DFT results

With r²SCAN, we obtain for wurtzite AlN with 33.3% Sb on the cation sublattice (zero external stress, random alloy modelled by one Al32Sb16N48 SQS, no domain walls) (remark: not checked against measurements; the gap is narrow, which makes responses unsure) a piezoelectric constant e31 of 0.19 C/m², a piezoelectric constant e15 of -0.04 C/m² and a piezoelectric modulus e31,f of a laterally clamped film of -0.02 C/m². With r²SCAN+rVV10, we obtain for polar orthorhombic (Pca21) ZrO2 with Sc on 9.38% of the cation sites and V on 9.38% of the cation sites (stress-free, one quasi-random Zr26Sc3V3O64 cell, single domain, axis 1 the long one and 3 along the polarization as counted from fluorite) (remark: not checked against measurements) a piezoelectric constant e31 of -1.08 C/m², a piezoelectric constant e32 of -1.14 C/m², a piezoelectric constant e15 of -0.06 C/m² and a piezoelectric constant e24 of 0.59 C/m².